First-principles data

According to r2SCAN, Ni3In6Te (space group Fmm2) has a formation energy of -0.1 eV per atom.

At the HSEsol level, K23Bi8CuCl48 (space group P1, No. 1) shows a formation energy of -1.7 eV per atom.

At the r2SCAN level, Ni2ZnGa (space group P21, No. 4) shows a formation energy of -0.3 eV per atom.

According to r2SCAN+rVV10, BaTaNiSe3 (space group Cmcm, No. 63) has a formation energy of -1.1 eV per atom.

At the r2SCAN level, LaIr4Hg (space group F-43m, No. 216) (treated as non-magnetic) shows a formation energy of -0.2 eV per atom.

According to r2SCAN+rVV10, GaB4As5 (space group I-4m2) has a formation energy of -0.1 eV per atom.

According to r2SCAN, LaUS2 (space group P4/nmm) has a formation energy of -2.1 eV per atom.

At the MS2 level, NdWN3 (space group R3c) shows a formation energy of -1.0 eV per atom.